DFT results

tetragonal Ni2ZrMg in P4/mmm, P4/mmm ordering, 67% unlike pairs by EAM (force field) → energy relative to the ordered Fm-3m structure -44.58 meV per atom
Pt6CuSb in P4/mmm, P4/mmm order with 33% unlike pairs by HSEsol (remark: doubtful: it includes the strain energy of another functional's geometry) → energy relative to the ordered Fm-3m structure 8.480 meV per atom
Pb2HfNbO6 in P4/mmm, P4/mmm order with 33% unlike pairs by DFT-LDA (remark: doubtful: it includes the strain energy of another functional's geometry) → energy relative to the ordered Fm-3m structure -4.797 meV per atom
tetragonal InRh2Fe in P4/mmm, P4/mmm ordering, 33% unlike pairs by GGA-PBEsol → energy relative to the ordered Fm-3m structure -5.711 meV per atom
Ba2TlSbO6 in P4/mmm, P4/mmm order with 33% unlike pairs by SCAN (remark: doubtful: it includes the strain energy of another functional's geometry) → energy relative to the ordered Fm-3m structure 66.34 meV per atom
tetragonal Co2TiZr in P4/mmm, P4/mmm ordering, 33% unlike pairs by PET-OMat-S (machine-learned potential) → energy relative to the ordered Fm-3m structure -19.99 meV per atom
tetragonal SnCo2Sc in P4/mmm, P4/mmm ordering, 33% unlike pairs by MACE-MPA-0 (machine-learned potential) → energy relative to the ordered Fm-3m structure 191.0 meV per atom
tetragonal AgSbH6 in P4/mmm, P4/mmm ordering, 33% unlike pairs by DFT-LDA (remark: doubtful: it includes the strain energy of another functional's geometry) → energy relative to the ordered Fm-3m structure 63.44 meV per atom
tetragonal In2AgSc in P4/mmm, P4/mmm ordering, 67% unlike pairs by RPA@r2SCAN (remark: doubtful: the cells may differ in a second way, such as a distortion that only some of them made, so their differences needn't come from the stated change) → energy relative to the ordered Fm-3m structure -124.6 meV per atom
cubic Ir2FeIn in Pm-3m by r2SCAN-L (remark: doubtful: it includes the strain energy of another functional's geometry) → energy relative to the ordered Fm-3m structure -29.69 meV per atom
cubic BiAgSr2 in Pm-3m by GGA-PBEsol (remark: doubtful) → energy relative to the ordered Fm-3m structure 73.54 meV per atom
tetragonal BiAgCs2Cl6 in P4/mmm, P4/mmm ordering, 67% unlike pairs by PET-MAD-S 1.6+D3(BJ) (machine-learned potential) → energy relative to the ordered Fm-3m structure 31.44 meV per atom
tetragonal TiHfPb2O6 in P4/mmm, P4/mmm ordering, 67% unlike pairs by HSE → energy relative to the ordered Fm-3m structure 12.72 meV per atom
cubic GaCo2Hf in Pm-3m by DFT-LDA (remark: doubtful) → energy relative to the ordered Fm-3m structure 107.0 meV per atom
tetragonal Mn2WNb in P4/mmm, P4/mmm ordering, 67% unlike pairs by HSE (remark: doubtful: it includes the strain energy of another functional's geometry) → energy relative to the ordered Fm-3m structure 1.390 meV per atom
tetragonal HgSr2Ge in P4/mmm, P4/mmm ordering, 33% unlike pairs by LDA (VWN) (remark: doubtful: it includes the strain energy of another functional's geometry) → energy relative to the ordered Fm-3m structure 62.37 meV per atom
tetragonal Fe2MnSi in P4/mmm by PET-OMat-S (machine-learned potential) → energy relative to the ordered Fm-3m structure 110.4 meV per atom
cubic InAg2Gd in Pm-3m by HISS (remark: doubtful: it includes the strain energy of another functional's geometry) → energy relative to the ordered Fm-3m structure 186.3 meV per atom
tetragonal TaAlPb2O6 in P4/mmm, P4/mmm ordering, 67% unlike pairs by PET-OMAD-S (machine-learned potential) → energy relative to the ordered Fm-3m structure 38.84 meV per atom
tetragonal SnHgSr2 in P4/mmm, P4/mmm ordering, 33% unlike pairs by GGA-PBEsol (remark: doubtful) → energy relative to the ordered Fm-3m structure 63.91 meV per atom
tetragonal InLuCs2I6 in P4/mmm, P4/mmm ordering, 33% unlike pairs by GGA-PBEsol → energy relative to the ordered Fm-3m structure 69.91 meV per atom
Pb2NbIrO6 in P4/mmm, P4/mmm order with 67% unlike pairs by r²SCAN → energy relative to the ordered Fm-3m structure 37.57 meV per atom
tetragonal BiLuBa2O6 in P4/mmm, P4/mmm ordering, 67% unlike pairs by MACE-MPA-0 (machine-learned potential) → energy relative to the ordered Fm-3m structure 47.15 meV per atom
tetragonal AlCo2Zr in P4/mmm, P4/mmm ordering, 67% unlike pairs by MS0 (remark: doubtful: it includes the strain energy of another functional's geometry) → energy relative to the ordered Fm-3m structure 112.6 meV per atom
tetragonal RhMoTi2 in P4/mmm, P4/mmm ordering, 67% unlike pairs by RPA@r2SCAN → energy relative to the ordered Fm-3m structure -20.07 meV per atom
tetragonal InAlPt6 in P4/mmm, P4/mmm ordering, 33% unlike pairs by WC (remark: doubtful: it includes the strain energy of another functional's geometry) → energy relative to the ordered Fm-3m structure -22.31 meV per atom
HfFe2Al in P4/mmm, P4/mmm order with 67% unlike pairs by PET-OMat-S (machine-learned potential) → energy relative to the ordered Fm-3m structure 17.16 meV per atom
tetragonal ZrBa2GeO6 in P4/mmm, P4/mmm ordering, 33% unlike pairs by DFT-LDA (remark: doubtful: it includes the strain energy of another functional's geometry) → energy relative to the ordered Fm-3m structure 61.02 meV per atom
tetragonal BiPd2Y in P4/mmm, P4/mmm ordering, 67% unlike pairs by TPSS (remark: doubtful: it includes the strain energy of another functional's geometry) → energy relative to the ordered Fm-3m structure 95.25 meV per atom
tetragonal BiInBa2O6 in P4/mmm, P4/mmm ordering, 33% unlike pairs by MS0 → energy relative to the ordered Fm-3m structure 25.51 meV per atom
cubic Al2NiPt in Pm-3m by r²SCAN (remark: doubtful) → energy relative to the ordered Fm-3m structure 20.86 meV per atom
Sr2HfNiO6 in P4/mmm, P4/mmm order with 33% unlike pairs by PBEsol+SOC (remark: doubtful: it includes the strain energy of another functional's geometry) → energy relative to the ordered Fm-3m structure 62.55 meV per atom